Ag2LaMg in P63/mmc by PBEsol → elastic constant C33 98.37 GPa, elastic constant C44 25.51 GPa, Poisson's ratio (Hill average) 0.337, longitudinal speed of sound in a polycrystal 3.759 km/s, transverse speed of sound in a polycrystal 1.865 km/s, elastic Debye temperature 218.6 K
AuRu2Y3 in P4/mmm by PBEsol → elastic constant C33 158.7 GPa, elastic constant C44 40.62 GPa, Poisson's ratio (Hill average) 0.327, longitudinal speed of sound in a polycrystal 4.326 km/s, transverse speed of sound in a polycrystal 2.193 km/s, elastic Debye temperature 269.5 K
GaHf4Si in I422 by PBEsol → elastic constant C33 245.7 GPa, elastic constant C44 104.2 GPa, highest zone-centre vibration of the computed cell 313.4 cm⁻¹, Poisson's ratio (Hill average) 0.246, longitudinal speed of sound in a polycrystal 4.539 km/s, transverse speed of sound in a polycrystal 2.635 km/s
WCo3Al2 in P4/mmm by PBEsol → elastic constant C33 341.2 GPa, elastic constant C44 175.1 GPa, Poisson's ratio (Hill average) 0.246, longitudinal speed of sound in a polycrystal 6.518 km/s, transverse speed of sound in a polycrystal 3.783 km/s, elastic Debye temperature 550.7 K
AuZr2Ge2 in P4/mbm by LDA → elastic constant C33 213.5 GPa, elastic constant C44 111.8 GPa, Poisson's ratio (Hill average) 0.301, longitudinal speed of sound in a polycrystal 4.956 km/s, transverse speed of sound in a polycrystal 2.645 km/s, elastic Debye temperature 338.6 K
Sn2RhLa6 in P-62m by PBEsol → elastic constant C33 66.22 GPa, elastic constant C44 21.71 GPa, Poisson's ratio (Hill average) 0.341, longitudinal speed of sound in a polycrystal 3.255 km/s, transverse speed of sound in a polycrystal 1.598 km/s, elastic Debye temperature 172.4 K
Ca4Ag3Bi in R-3m by HSE06 → elastic constant C33 42.59 GPa, elastic constant C44 17.65 GPa, Poisson's ratio (Hill average) 0.294, longitudinal speed of sound in a polycrystal 3.253 km/s, transverse speed of sound in a polycrystal 1.758 km/s, elastic Debye temperature 193.6 K
SnInCu6 in P-6m2 by PBEsol → elastic constant C33 222.2 GPa, elastic constant C44 54.61 GPa, Poisson's ratio (Hill average) 0.350, longitudinal speed of sound in a polycrystal 4.455 km/s, transverse speed of sound in a polycrystal 2.141 km/s, elastic Debye temperature 299.2 K
Ir2B3 in P63/mmc by PBEsol → elastic constant C33 821.0 GPa, elastic constant C44 130.5 GPa, Poisson's ratio (Hill average) 0.329, longitudinal speed of sound in a polycrystal 5.810 km/s, transverse speed of sound in a polycrystal 2.934 km/s, elastic Debye temperature 454.1 K
BiAu2AgCa4 in R-3m by r2SCAN → elastic constant C33 45.41 GPa, elastic constant C44 20.43 GPa, energy of mixing from Ca4Ag3Bi and Ca4Au3Bi in the R-3m structure -12.24 meV/atom, Poisson's ratio (Hill average) 0.309, longitudinal speed of sound in a polycrystal 3.048 km/s, transverse speed of sound in a polycrystal 1.601 km/s
Ga4HgAs4S in R3m by PBEsol → elastic constant C33 139.5 GPa, elastic constant C44 32.73 GPa, Poisson's ratio (Hill average) 0.268, longitudinal speed of sound in a polycrystal 4.476 km/s, transverse speed of sound in a polycrystal 2.522 km/s, elastic Debye temperature 293.0 K
CoTiSi4 in R-3m by PBEsol → elastic constant C33 332.5 GPa, elastic constant C44 125.0 GPa, Poisson's ratio (Hill average) 0.274, longitudinal speed of sound in a polycrystal 7.766 km/s, transverse speed of sound in a polycrystal 4.335 km/s, elastic Debye temperature 592.2 K
SiSbSe3 in R-3 by r2SCAN+D3(BJ) → elastic constant C33 29.02 GPa, elastic constant C44 8.67 GPa, Poisson's ratio (Hill average) 0.279
Pd3Ti3Ge2Si in P-62m by PBEsol → elastic constant C33 219.2 GPa, elastic constant C44 97.02 GPa, Poisson's ratio (Hill average) 0.306, longitudinal speed of sound in a polycrystal 5.929 km/s, transverse speed of sound in a polycrystal 3.133 km/s, elastic Debye temperature 423.5 K
NbVMn2 in P4/mmm by r2SCAN → elastic constant C33 474.1 GPa, elastic constant C44 80.11 GPa, Poisson's ratio (Hill average) 0.302, longitudinal speed of sound in a polycrystal 6.897 km/s, transverse speed of sound in a polycrystal 3.676 km/s, elastic Debye temperature 520.7 K
Nb2V3Fe in P63/mmc by PBEsol → elastic constant C33 296.9 GPa, elastic constant C44 72.76 GPa, Poisson's ratio (Hill average) 0.349, longitudinal speed of sound in a polycrystal 6.372 km/s, transverse speed of sound in a polycrystal 3.065 km/s, elastic Debye temperature 424.1 K
Cu2AuMg in I4/mmm by HSE06 → elastic constant C33 127.6 GPa, elastic constant C44 65.54 GPa, Poisson's ratio (Hill average) 0.329
Al3Mo2V2 in R-3m by PBEsol → elastic constant C33 298.8 GPa, elastic constant C44 62.56 GPa, Poisson's ratio (Hill average) 0.351, longitudinal speed of sound in a polycrystal 6.487 km/s, transverse speed of sound in a polycrystal 3.110 km/s, elastic Debye temperature 429.5 K
NaZn2GaO4 in I-42m by PBEsol → elastic constant C33 109.6 GPa, elastic constant C44 62.60 GPa, highest zone-centre vibration of the computed cell 629.7 cm⁻¹, Poisson's ratio (Hill average) 0.362, longitudinal speed of sound in a polycrystal 5.749 km/s, transverse speed of sound in a polycrystal 2.674 km/s
TiNb3C2N2 in I4/mmm by PBEsol → elastic constant C33 693.0 GPa, elastic constant C44 157.0 GPa, Poisson's ratio (Hill average) 0.242, longitudinal speed of sound in a polycrystal 8.822 km/s, transverse speed of sound in a polycrystal 5.144 km/s, elastic Debye temperature 776.0 K
Sn4PSe3 in I4/mmm by PBEsol → elastic constant C33 129.3 GPa, elastic constant C44 14.87 GPa, Poisson's ratio (Hill average) 0.308, longitudinal speed of sound in a polycrystal 3.940 km/s, transverse speed of sound in a polycrystal 2.076 km/s, elastic Debye temperature 236.8 K
Co4RuZr5 in P4/mmm by PBEsol → elastic constant C33 207.2 GPa, elastic constant C44 43.91 GPa, largest spin moment on one atom 0.000 μB, Poisson's ratio (Hill average) 0.352, longitudinal speed of sound in a polycrystal 5.042 km/s, transverse speed of sound in a polycrystal 2.406 km/s
YScAu2Ge2 in P3m1 by PBEsol → elastic constant C33 145.9 GPa, elastic constant C44 60.16 GPa, Poisson's ratio (Hill average) 0.292, longitudinal speed of sound in a polycrystal 4.309 km/s, transverse speed of sound in a polycrystal 2.335 km/s, elastic Debye temperature 289.5 K
PdLiRbF6 in P312 by WC → elastic constant C33 45.81 GPa, elastic constant C44 14.16 GPa, Poisson's ratio (Hill average) 0.320, longitudinal speed of sound in a polycrystal 3.579 km/s, transverse speed of sound in a polycrystal 1.843 km/s, elastic Debye temperature 242.1 K